At the DD-PBE0+SOC level, a neutral oxygen-site vacancy (V_O) in Lu2O2S in #164 (30-atom cell) shows a computed HOMO-LUMO gap of 2.296 eV.
According to SG4, silver at the zinc position (Ag_Zn) (4-fold site) in SrAu2Zn2 in #67 (1 in 12) has a density of states within about 0.4 eV of the Fermi energy of 0.418 states/eV per atom.
According to HSE06+D3(BJ), a sheet of Zr3S2Se4 in #12 (2 layers) has a computed lowest direct bandgap of 1.406 eV and a directional harmonic mean hole mass ⟨1/m_h*⟩⁻¹ of 0.210 m_0.
According to PET-MAD-S 1.6 (machine-learned potential), Y2Pd3AuZn10 in #8 has a highest phonon frequency at q = 0 for the cell used in the calculation of 219.7 1/cm.
At the PBEsol level, YHfN2 in #166 shows an average volume per atom of 12.6 Å^3/atom.
According to r2SCAN, a (100)-oriented surface of IrRhCo2 in #119 (3.6 Å film) has a total magnetic moment per atom of 1.55 Bohr magnetons per atom.
At the vdW-DF-cx level, a sheet of Ga4TeSeS2 shows an average electron effective mass of 0.21 m_0.
According to r2SCAN, a (100)-oriented surface of IrB2 in #59 (6.3 Å film) has a density of states within about 0.2 eV of the Fermi energy of 0.224 states/eV per atom.
At the HISS level, potassium at the lanthanum position (K_La) (next to 3 As, 2 Bi and 1 Te) in La6BiAs3Te2 in #2 (1 in 18) shows a density of states within about 0.4 eV of the Fermi energy of 0.235 states/eV per atom.
According to r2SCAN, zirconium at the silver position (Zr_Ag) in AgAlS2 in #156 (1 in 9) has a total magnetization of the cell of 3 μB and a largest on-site spin moment of 0.983 μB.
At the WC level, a (11-20)-oriented surface of WC-type HfS in #187 (8.4 Å film) shows a workfunction of 3.73 eV.
According to HSE06, Se substituting for Sb in In7As5Sb2 in C2/m (1 in 4) has a density of states within about 0.4 eV of the Fermi energy of 0.390 states/eV per atom.